Computed values

formula  space group  method  calculated band gap [eV]
AlVO₄ (aluminum vanadate)  Cmcm, no. 63  DD-RSH-CAM  6.53
Ga4NPAs2  P3m1  HSE06  0.00